First-principles data

Q: What does HSE06 give for NiAs-type CoS (P63/mmc)?
A: The mean density of states in a window of roughly ±0.2 eV centred on EF is 0.343 states/eV per atom and the Fermi velocity averaged over the Fermi surface is 5.769 10⁵ m/s.

Q: What does SevenNet-0 (machine-learned potential) give for Ti₂NiAu (P4mm, no. 99)?
A: The elastic constant C44 is 40.09 GPa, the VRH Poisson's ratio is 0.419, the polycrystalline longitudinal elastic wave velocity vl is 4.291 km/s, the speed of sound (shear waves, polycrystal) is 1.599 km/s and the ΘD (elastic) is 217.8 K.

Q: What does MS-B86bl give for neutral Co on the Nb site in Nb₃Co (Pm3̄n, no. 223) (32-atom supercell, Nb-rich conditions) (remark: doubtful: it includes the strain energy of another functional's geometry)?
A: The formation enthalpy is 0.90 eV.

Q: What does PBEsol give for GaAl₄As₅ (I4̄m2, no. 119) (remark: without LO-TO splitting)?
A: The highest optical phonon frequency at Γ is 386 cm-1.

Task: estimate the HSE06 result for Si incorporated on the Ga sublattice (site 1 of 2) in InGa₂AlAs₄ (Pmm2, no. 25) (1-in-8 replacement) (remark: doubtful: it includes the strain energy of another functional's geometry).
Answer: energy of substitution 1.88 eV

Q: What does PBEsol give for neutral Ge on the Sn site in Sn₂Ge₃Si₃ (Amm2, no. 38) (32-atom supercell, referenced to the pure elements)?
A: The formation enthalpy is -0.22 eV.

Task: estimate the PBEsol result for the (001) surface plane of Ta₂MoGe₂Si₄ (C2, no. 5) (slab thickness = 19.8 Å).
Answer: WF 4.19 eV

Q: What does rSCAN give for K₃RbCl₈F₄ (I4/mmm, no. 139) (remark: doubtful: it includes the strain energy of another functional's geometry)?
A: The ΔHf is -1.52 eV/atom.

Task: estimate the MACE-MPA-0 (machine-learned potential) result for the (101̄0) surface plane of Fe₂Co₂PtNi (P3̄m1, no. 164) (slab thickness = 10.5 Å).
Answer: surface energy γ 2.12 J m-2

Q: What does HSE06 give for the (100) surface plane of Cs₂CdAsH (P2₁/m, no. 11) (slab thickness = 7.2 Å)?
A: The calculated minimum direct energy gap is 1.746 eV.

Q: What does optB88-vdW give for Mo₃VSe₃Te₅ (P3m1, no. 156)?
A: The mean density of states in a window of roughly ±0.4 eV centred on EF is 0.202 states/eV per atom, the spin polarization near EF is -14.02 % and the maximum local spin moment is 1.071 μ_B.

Task: estimate the r²SCAN+SOC result for the (100) surface of Ta3Mo (I4/mmm) (9.2 Å film).
Answer: WF 4.75 eV

Task: estimate the r2SCAN result for the (001) surface plane of PtAu₄Ag₄ (I4/mmm, no. 139) (slab thickness = 8.2 Å) (remark: doubtful: the k-mesh, or the interpolation on it, may be too coarse).
Answer: mean density of states in a window of roughly ±0.2 eV centred on EF 0.284 states/eV per atom

Task: estimate the HSE12s result for the (100) surface plane of Zr₂Co₂Al (Immm, no. 71) (slab thickness = 6.0 Å) (remark: doubtful: it includes the strain energy of another functional's geometry).
Answer: surface energy γ 2.01 J m-2

Q: What does r²SCAN+SOC give for the (100) surface plane of Co₃Pt (I4/mmm, no. 139) (slab thickness = 3.6 Å)?
A: The mean density of states in a window of roughly ±0.2 eV centred on EF is 0.641 states/eV per atom, the maximum local spin moment is 2.060 μ_B and the magnitude of the largest atomic orbital magnetic moment is 0.144 μ_B.

Q: What does LDA give for Hf₄ZrSe₁₀ (C2/m, no. 12) (remark: doubtful: the gap is so narrow that the bands may be inverted)?
A: The directional harmonic mean hole mass ⟨1/mh*⟩⁻¹ is 0.218 m₀.